formula; symmetry; method; enthalpy of formation [eV per atom]
Fe6IrSi; P4/mmm, #123; r²SCAN; -0.14
Tb5MgIn3; P63/mcm; r²SCAN; -0.50
LiHfS2; R3m, #160; r²SCAN; -1.65
SrNi3S3; P63/m; r2SCAN+rVV10; -0.91
Hg2CdS3; Cc, #9; r²SCAN; -0.41
Li5Sr3Ag2; P4/mbm, #127; r²SCAN; -0.10
B2S2O9; C2, #5; r2SCAN+rVV10; -1.78
Zr2TaC2; R-3m, #166; r²SCAN; -0.77
ZrPdSb; Pnma, #62; PBEsol; -0.81
P2TeSe2; C2/m, #12; r2SCAN+rVV10; 0.05
CaLaFeSnO6; Pc, #7; r2SCAN+U; -2.69
Sb2AsS2; C2/m, #12; r2SCAN+rVV10; -0.23